a-SiO2 functionalized with OH at 4.1 groups/nm², C atom (bonded to 3 H and C; one of 3 alike) of intact adsorbed AlEt3, 0.69 nm⁻² coverage | r2SCAN ΔSCF on r2SCAN+rVV10 geometries (remark: not checked against measurements; one small patch, and a learned potential made the glass; the surface is metastable, as it has a lower form; at best metastable, as a reacted form is lower) | shift in carbon 1s binding energy from that of carbon bonded to 3 H and one C in the gas-phase AlEt3 monomer -0.73 eV | initial-state part of the C 1s shift (relative to C bonded to 3 H and C in gaseous AlEt3) -0.07 eV | final-state (screening) part of the C 1s shift (relative to C bonded to 3 H and C in gaseous AlEt3) -0.66 eV
clean TiN(100), C atom (in C3H7Cl2Si; bonded to 2 H, C and Si) of reacted Si(nPr)Cl3 (split into C3H7Cl2Si (on Ti) and Cl (on Ti)), 0.86 nm⁻² coverage | r2SCAN ΔSCF on r2SCAN+rVV10 geometries (remark: not checked against measurements; other products may be lower; the hole is probably overscreened in this small cell; a charge-transfer final state, so the main line may lie higher) | core-level C 1s binding-energy shift (relative to C bonded to 2 H, C and Si in gaseous Si(nPr)Cl3, after adding the adsorbate-free surface's work function) -3.33 eV | final-state (screening) part of the C 1s shift (relative to C bonded to 2 H, C and Si in gaseous Si(nPr)Cl3, after adding the adsorbate-free surface's work function) -1.68 eV
NH2/NH-terminated β-Si3N4(0001) with 6.0 NH2 nm⁻² and 6.0 NH nm⁻², C atom (in C4H12NSi; bonded to 3 H and Si; one of 2 alike) of the adsorbed product of the step N-H* + SiMe2(NMe2)2 → N-SiMe2(NMe2)* + HNMe2, 0.67 nm⁻² coverage | PBEsol ΔSCF on r2SCAN+rVV10 geometries (remark: not checked against measurements; the product may have lower forms) | C 1s photoemission peak shift on the binding-energy scale, taking C coordinated to 3 H and one Si in vapor-phase SiMe2(NMe2)2 as zero -1.31 eV
bare Ru(0001) surface, C atom (bonded to H, 2 C and Mg; one of 2 alike) of intact adsorbed MgCp2, 0.99 nm⁻² coverage | RPBE ΔSCF on r2SCAN+rVV10 geometries (remark: not checked against measurements; partly dissociated, with a bond stretched by over 18%) | core-level C 1s binding-energy shift (relative to C bonded to H, 2 C and Mg in gaseous MgCp2, after adding the adsorbate-free surface's work function) -0.64 eV